Simulation summary

1. dangling bond on an N atom bonded to two Si, near Si3N4/polar-Al0.25Ga0.75N interfaces, 4.8 Å into the amorphous Si3N4 from interface 2, the N face, (000-1), of Al0.25Ga0.75N against Si3N4, total charge 0, reaction: N-H → bare N + H on a nearby anion: hybrid DFT (HSE06) (remark: one path at one site in one model; not checked against measurements) forward reaction barrier 0.19 eV, backward barrier 0.38 eV, energy difference between final and initial states, E_f − E_i -0.20 eV